First-principles data

Compound	Symmetry	Case	Functional	Remark	Result
gaseous GaMe2(dmae)	-	name: (2-dimethylaminoethoxo)dimethylgallium	binary-encounter-Bethe (BEB) theory on G0W0 levels//ωB97X-D3(BJ)	not checked against measurements	σ_ion (total, electron impact, 70 eV) 24.9 Å²; σ_ion (total, electron impact, 100 eV) 24.5 Å²; σ_ion (total, electron impact, 200 eV) 19.9 Å²; σ_ion (total, electron impact, 500 eV) 12.0 Å²; σ_ion (total, electron impact, 1000 eV) 7.43 Å²
Q³ α-cristobalite SiO2(101) surface (4.9 SiOH nm⁻²)	-	band of the rock of CH3 bonded to O (6 modes per cell) at the reacting site before the step O-Hf(OMe)3* → O-HfH(OMe)2* + H2C=O (earlier: Hf(OMe)4 monomer binds at O-H and loses OMe as MeOH), simulation cell of 1.6 nm²	PBEsol	such values missed their lab check in r2SCAN+rVV10	intensity-weighted band center in the harmonic approximation 1133 cm^-1
non-crystalline Ga-Zn oxide of metal composition Ga:Zn = 5:1	-	O atom (bonded to 3 Ga at 1.90 to 1.96 Å), undefected host, quenched structure no. 3	LAK on r2SCAN geometries	such values missed their lab check; a learned potential made the glass	¹⁷O quadrupole coupling constant (C_Q) -4.56 MHz
wurtzite GaN	P63mc	Al on Ga's site next to F on N's site, charge 0, atom: F with 1 Al at 1.75 Å and 1 Ga at 2.00 Å, part of the defect	r2SCAN	-	net Bader charge on F in the ground state -0.92 e
reaction in which the F⁻ anion, accompanied by the NH4⁺ cation, splits the Si–C bond of Si(OH)F2–CH3 (a cluster model of a low-dielectric-constant organosilicate) in water	-	associative alternative to the most favorable pathway found, 1 M etchant as a preformed complex, 3 added explicit waters	ωB97M-V/SMD//B3LYP-D4	this method missed its lab check	Gibbs energy of activation at 25 °C taken as the largest increase from the reactants or any preceding minimum 152.0 kJ mol⁻¹
F2 on chlorinated r-TiO2(110) with terminal and bridging Cl densities of 2.6 and 2.6 nm⁻²	-	undissociated, 0.87 molecules/nm²	r2SCAN+rVV10	not checked against measurements; depends on the slab's thickness; at best metastable, as a reacted form is lower in r2SCAN+rVV10	adsorption energy E_ads (negative = exothermic) -0.33 eV
zincblende AlP	-	point defect B_{Al}, charge state q = 0	r2SCAN + T-matrix	not checked against measurements	minimum resonant phonon-scattering frequency, sharp or broad, from the phase shifts δ(ω) 6.6 THz
IrCl(CO)3* → Ir(CO)3* + Cl* on Ir(111) precovered with 7.8 Si/nm²	-	A = 1.03 nm²	r2SCAN+rVV10//rev-vdW-DF2	the same calculation in rev-vdW-DF2 missed its lab check on clean surfaces' barriers; a bond is so stretched that an adsorbate may be little more than its pieces; it may split as it lands; the surface itself rearranges	activation energy from the adsorbed reactant 0.06 eV
Ge	-	N_{Ge}-Sn_{Ge}, net spin moment: 1 μB for charge 0, 0 μB for charge -1	HSE06	-	configuration-coordinate difference ΔQ between the q = 0 and q = -1 equilibrium geometries 7.07 amu^½ Å; largest atomic displacement between the 0 and -1 charge states 0.94 Å
clean Mo(110)	-	band of the symmetric C-H stretch of CH2 bonded to C and Zn (one mode per cell) at the reacting site after the step ZnEt2 → ZnEt* + Et*, simulation cell of 1.1 nm²	r2SCAN+rVV10	not checked against measurements; the product may have lower forms	out-of-plane IR intensity per cell 4.0 km/mol
Σ = 5 (210) symmetric tilt boundary about [001] in fcc copper decorated with substitutional sulfur	-	S boundary coverage Γ = 1/(0.14 nm²), extension normal to the boundary at 0 K with the in-plane lattice clamped, bicrystal with 30 sites, least width 3.6 Å and 12 Å between adjacent boundaries	r2SCAN	not checked against measurements; less sure, as a step didn't converge; a rearranged structure's, as it gave way in part first, so it may depend much on the loading steps; usually a few % past an instability	theoretical tensile strength from the maximum of the normal stress–strain curve 13.6 GPa
monoclinic indium gallium zinc oxide (InGaZnO4)	P2/m	V_{O}-V_{O}, Ga and Zn ordered in rows, charge +1, spin 1/2, on the O site with 3 In and 1 Zn at a mean 2.12 Å and the O site with 3 In and 1 Zn at a mean 2.12 Å, about C2h symmetry, nucleus: O with 1 Ga at 1.94 Å and 3 In at 2.19 to 2.24 Å, 2.19 Å from the atom with the most spin, mean of 4 alike	r2SCAN on HSE06 geometries	this charge is never the stable one	¹⁷O nuclear quadrupole coupling e²Qq/h -1.48 MHz; local spin population from Voronoi analysis 0.020 electrons
non-crystalline In-Zn oxide of metal composition In:Zn = 1:1	-	O atom (bonded to 1 In and 3 Zn; 3.74 Å from the defect) at an O vacancy (charge +2; the missing O was bonded to 4 In; nearest metals In at 2.2 Å, In at 2.3 Å, In at 2.4 Å, In at 2.8 Å and Zn at 3.2 Å)	HSE06 on r2SCAN geometries	such values missed their lab check; a learned potential made the glass; the sign means little, as η is near 1	¹⁷O quadrupole coupling constant (C_Q) 3.20 MHz
amorphous In-Ga-Zn-O (In:Ga:Zn = 1:3:6)	-	O atom (bonded to 1 Ga and 2 Zn at 1.85 to 1.91 Å), undefected host, quenched structure no. 6	LAK on r2SCAN geometries	such values missed their lab check; a learned potential made the glass	¹⁷O quadrupole coupling constant (C_Q) -2.98 MHz
Al(Me-amd)(C2H5)* → Al(Me-amd)* + C2H5* on the Al/Ru-terminated RuAl(110) surface	-	Me-amd: N,N'-dimethylacetamidinate	harmonic transition-state theory on rev-vdW-DF2	this method missed its lab check on barriers	lg(k_fwd/s⁻¹) at 200 °C 11.3; lg(k_fwd/s⁻¹) at 300 °C 11.7; lg(k_fwd/s⁻¹) at 400 °C 11.9; log₁₀(k_−1/s⁻¹), reverse step, per site with θ = 1 for each reacting adsorbate, T = 300 °C 9.9
polar orthorhombic (Pca21) Hf0.25Zr0.75O2 with Si on 3.12% of the cation sites	-	stress-free, one quasi-random Zr24Hf7SiO64 cell, uniform polarization reversal with oxygen crossing the cation planes, through Pbcm	r2SCAN+rVV10	-	mean anion displacement between the two polarization states, relative to the cations 0.751 Å; path-averaged dynamical charge of the anion -2.03 e
zinc-blende-type AlN alloyed with Mg and Mo at cation fractions of 37.5% and 12.5%, respectively	-	relaxed lattice parameters and positions (zero stress), one Al24Mg18Mo6N48 SQS, no configurational averaging	HSE06 on r2SCAN+rVV10 geometries	not checked against measurements; an electronic state is unsure; a structure has almost no gap, so the k-mesh may be too coarse	energy relative to the wurtzite phase 3.2 meV per formula unit
hafnium zirconium oxide (HfZrO4)	Pc	point defect W_{Hf}, polar orthorhombic phase, Hf and Zr in alternate (001) planes, charge -2, spin 1, about C1 symmetry, nucleus: O with 2 Zr at 2.12 to 2.24 Å, 1 W at 2.18 Å and 1 Hf at 2.24 Å, 2.18 Å from the atom with the most spin	DD-PBE0 on HSE06 geometries	this charge is never the stable one; the sign means little, as η is near 1	¹⁷O nuclear quadrupole coupling e²Qq/h 1.38 MHz
AlN(10-10) with each topmost Al capped by one OH and each topmost N by one H	-	etch step *Al + *NH + HCl(g) + H2O(g) → *Al-Cl + *NH-H + H2O(g) (HCl splitting its H-Cl bond over Al and NH, with H2O as the proton's relay), in-plane cell area of 0.93 nm²	rev-vdW-DF2//r2SCAN+rVV10	not checked against measurements; a better way to the gas may need less; a higher saddle may lie on the way; a lower path may exist; the saddle covers only a later part of the step; the surface is metastable, as it has a lower form	ΔE_overall (maximum of later-state minus earlier-state energy, incl. desorption) 2.57 eV
Sb-substituted GaAs (F-43m, As-site dopant fraction 6.25%, dopant concentration 1.4×10²¹ cm⁻³)	-	without spin-orbit coupling, periodic arrangement of neutral dopant atoms, undoped bulk r2SCAN cell dimensions	HSE06 on r2SCAN geometries	not checked against measurements	dopant-induced VB edge shift (host-core reference) 0.080 eV; remaining spectral weight at the top of the valence band 97 %; atom-projected weight of Sb at the valence band edge EV 11 %; shift of the conduction band minimum on doping, referenced to the host atomic cores 0.087 eV; spectral weight retained by the conduction band edge 93 %; Sb-projected weight of the conduction-band edge 1.8 %
intermediate in the aqueous cleavage of the Si-N bond of Si(OPO(OH)2)(OH)2-NHSiH3 (a cluster model of nitride in phosphoric acid) by HO2⁻ (keeping its O-O bond)	-	3 further explicit waters, etchant at 1 mol/L, associative path; at this point: adduct	ωB97M-V/SMD//B3LYP-D4	-	Si–N(leaving group) Wiberg bond index 0.44; intrinsic atomic orbital (IAO) charge on the Si center 1.85 e; charge of the departing N atom in the intrinsic atomic orbital basis -0.94 e
diamond cubic Si	Fd-3m	Au on Si's site next to interstitial Li, in its lowest form at each charge	r2SCAN	-	minimum principal component of the elastic dipole tensor, charge state -1, Fermi level at the valence band maximum (positive for expansion) -0.3 eV; intermediate principal double-force moment of the defect (elastic dipole, positive = expansive), charge -1, Fermi level at the top of the valence band 7.3 eV; P_max(q = -1, EF = E_VBM), largest eigenvalue of the elastic dipole tensor (positive = expansion) 8.6 eV
Hf0.25Zr0.75O2:Mg (Pca2₁, 6.25% cation-site substitution, 3.12% of O sites vacant for charge balance)	-	cell and ions relaxed to zero stress, single Zr23Hf7Mg2O62 SQS cell, single-domain state, 1 along the long axis, 3 along P measured from the fluorite phase	r2SCAN+rVV10	not checked against measurements	piezoelectric stress constant e33 -0.77 C m⁻²; piezoelectric stress constant e31 -0.55 C m⁻²; piezoelectric stress constant e32 -1.20 C m⁻²; piezoelectric stress constant e15 0.01 C m⁻²; piezoelectric stress constant e24 0.73 C m⁻²
m-HfO2	-	Ba_{Hf}-Nb_{Hf}, charge 0, spin 1/2, about C1 symmetry, nucleus: Hf with 7 O at 1.97 to 2.46 Å, 2.26 Å from the atom with the most spin	HSE06	this charge is never the stable one; the isotropic part lacks core polarization	principal component of A(¹⁷⁷Hf) with the smallest absolute value -20.4 MHz; ¹⁷⁷Hf A-tensor eigenvalue of intermediate magnitude -21.5 MHz; principal component of A(¹⁷⁷Hf) with the largest absolute value -22.7 MHz
Si36F8O68 model of FSG (SiOF) containing 7 atom % F	-	reaction Si-O + HBr → Si-Br + H-O of one molecule with one Si-O bond, one Si–O–Si linkage of 133° picked for low TS energy, reacting bond 1.62 Å, with 1 F and 3 O on the attacked Si and 2 Si on the leaving O	PBE0-D3(BJ) on r2SCAN+rVV10 geometries	the glass is a bond-switching model	calculated Eg(Γ) before the molecule arrives 8.45 eV; calculated reactant-state energy gap of the cell at the Gamma point (molecule alongside) 7.07 eV; calculated zone-center band gap of the transition-state supercell 6.39 eV; calculated Γ-point electronic gap of the cell in the reaction's final state 7.35 eV
clean Ta(110)	-	ordered monolayer of the phosphonic acid C18H39O3P (R-PO(OH)2 → RPO3* + H2, R = octadecyl), 5.21 molecules/nm², 2 per cell	rev-vdW-DF2	-	no. of gauche bonds in tails 0 per cell; avg. no. of bonds to substrate 5.5 per molecule; bond length ⟨r(O_mol–Ta_surf)⟩ 2.30 Å
hexagonal La2O3	P-3m1	diffusion of interstitial Ta, path: the lowest for long-range travel within one plane, charge +2	r2SCAN	a rival form or path lies close; not checked against measurements	migration volume (positive if pressure raises the barrier) 16.0 Å³
Al(C2H5)3* on Al/Rh-terminated RhAl(110) precovered with 5.9 Cl*/nm²	-	A = 1.01 nm²	r2SCAN+rVV10//rev-vdW-DF2	the same calculation in rev-vdW-DF2 missed its lab check on clean surfaces; the layer rearranges into a higher form than its reference, and a lower one may exist; it may split as it lands	E_ads (negative if bound) -1.22 eV
gallium arsenide (GaAs)	-	B_{Ga}-V_{As}, N↑ − N↓ equivalent to 0 μB at q = +1 and 1 μB at q = 0, higher-lying local minimum at q = 0	r2SCAN	such values missed their lab check	emission linewidth at 0 K for hole capture by the 0 charge state 0.16 eV
reaction in which the F⁻ anion, accompanied by the NH4⁺ cation, splits the Si–C bond of Si(OSiH3)(OH)2–CH3 (a cluster model of a low-dielectric-constant organosilicate) in water	-	3 more waters included explicitly, 1 mol dm⁻³ etchant with its components already associated, proceeds associatively	B3LYP-D4/C-PCM	this method missed its lab check	free energy rise between the two structures that determine the ωB97M-V barrier (25 °C) 192.8 kJ mol⁻¹
Hf(NH)I3* dissociation to HfNI3* + H* on the HfN(100) surface exposing both Hf and N	-	-	RPBE//rev-vdW-DF2	-	activation energy from the adsorbed reactant 1.84 eV
CH3C(CH3)NCH adsorbed on the Al-terminated NiAl(100) surface	-	-	rev-vdW-DF2	this method missed its lab check	formation energy relative to CH4(g), NH3(g) and H2(g) 2.65 eV